compound, space group, system, theory, remark, result, measured
SiS, Cmc21, "sheet, 4 layers", LDA, doubtful: the gap is so narrow that the bands may be crossed or inverted, computed band gap Eg 0.1 eV, -
NbMnAu2, P4/mmm, "neutral H interstitial, 32-atom cell, from the pure elements", PBEsol, -, formation energy -0.2 eV, -
CoCu3Al5, I-4m2, -, PBEsol, -, unit-cell parameter a 3.981 Å; cell parameter along the c axis 17.05 Å; density ρ 4.728 g/cc; ⟨dNN⟩ 2.411 Å; shortest nearest-neighbor distance 2.399 Å, -
La3Cu2Sn2, Immm, "(100) surface plane, 6.6-Å-thick slab", r²SCAN+D3(BJ)-ATM, -, vacuum work function 3.5 eV, -
indium orthotantalate, Cmmm, "(100) surface plane, 16.9-Å-thick slab", HSE06, -, ionization energy 7.7 eV, -
UCoGe, Pnma, "(010) surface plane, 6.5-Å-thick slab", r²SCAN, doubtful, vacuum work function 3.8 eV, -
MgZn4O5, I4/mmm, -, PBEsol, doubtful: it relaxed to a cell whose proportions differ from the given one's by over 8%, volume 10 Å³/atom, -
potassium metathioborate, R-3c, "(10-11) surface plane, 10.7-Å-thick slab", BEEF-vdW, doubtful: it includes the strain energy of another functional's geometry, surface energy γ 0.2 J m-2, -
Hf2Zn2Ga, Cmmm, "(110) surface plane, 4.0-Å-thick slab", r²SCAN+SOC, -, average DOS within approximately ±0.2 eV of the Fermi level 0.722 states/eV per atom, -
Fe3CoP4, Pm, -, r²SCAN, "doubtful: the average over energy may be far from the value at the Fermi level itself, and can even change the other way", spin polarization around the Fermi energy -10.83 %, -
defect chalcopyrite zinc selenogallate, -, "Cd_{Zn}, site fraction 1/5", PBEsol, -, computed largest eigenvalue gap in the neighborhood of the Fermi level 1.428 eV; computed electronic gap between occupied and empty levels 1.428 eV, "undoped ZnGa2Se4 (defect chalcopyrite, I-4): band gap 2.2 eV (298 K, approximate)"
TiCo4Pt, F-43m, "Ir_{Co}, site fraction 1/16", r²SCAN, doubtful, average DOS within approximately ±0.4 eV of the Fermi level 0.990 states/eV per atom; spin polarization around the Fermi energy -57.94 %; cell spin magnetic moment 24.78 μB; largest single-site spin moment (m_max) 1.925 μB, -
Cs2PdTe2, Immm, "(100) surface plane, 8.1-Å-thick slab", HISS, -, computed smallest valence-to-conduction band gap at the same k-point 1.082 eV, -
HgZn2Te3, Imm2, -, HSE06, -, unit-cell parameter a 4.437 Å; b-axis length 13.31 Å; cell parameter along the c axis 6.291 Å; density ρ 6.386 g/cc; ⟨dNN⟩ 2.688 Å; shortest nearest-neighbor distance 2.659 Å, -
LiHTe, Pmc21, "(110) surface, 3.7 Å film", HSE06, -, ionization energy 5.9 eV, -
BaNCOI, Pnma, "(001) surface plane, 5.9-Å-thick slab", HSE12s, doubtful: it includes the strain energy of another functional's geometry, surface energy γ 0.2 J m-2, -
Ag2CoIrTe4, P2/m, -, LDA, -, average DOS within approximately ±0.4 eV of the Fermi level 0.371 states/eV per atom, -
Sr3Ir2Ga4, C2/m, "(010) surface plane, 8.9-Å-thick slab", vdW-DF, -, vacuum work function 2.8 eV, -
In6NPAs4, C2, "neutral In vacancy (site 2 of 3), 36-atom cell, from the pure elements", r²SCAN+D4, -, formation energy 3.9 eV, -
Ag3SbTe4, C2/m, "Bi_{Te} (next to 4 Ag and 2 Sb), site fraction 1/12", SCAN+rVV10, doubtful: it includes the strain energy of another functional's geometry, substitution energy E_sub 0.4 eV, -
La2AsBi, R-3m, "Sn_{Bi}, site fraction 1/7", mBEEF, -, average DOS within approximately ±0.4 eV of the Fermi level 0.315 states/eV per atom, -
MgZr5ScSn, Amm2, -, HISS, -, volume 23 Å³/atom, -
MoRu2Co, P-6m2, "(11-20) surface plane, 4.0-Å-thick slab", PBEsol, -, average DOS within approximately ±0.2 eV of the Fermi level 1.165 states/eV per atom; spin polarization around the Fermi energy -24.05 %; largest single-site spin moment (m_max) 1.682 μB, -
PdZn3, I4/mmm, "(100) surface, 9.2 Å film", PBEsol, -, vacuum work function 4.5 eV, -